Within DFT (PBEsol), a magnesium dopant on an indium site in tetragonal InAuGe2N4 (I-4, #82) (1 in 4) is found to have a lattice constant a of 4.830 Å, a lattice constant c of 8.771 Å, a mean distance from the doped site to its 4 nearest neighbours of 2.153 Å and a change in volume per atom of -0.614 %.
Within r2SCAN meta-GGA, a niobium dopant on a titanium site in orthorhombic GeTiO4 (Cmmm, #65) (1 in 4) (remark: doubtful: it includes the strain energy of another functional's geometry) is found to have a substitution energy of 2.1 eV.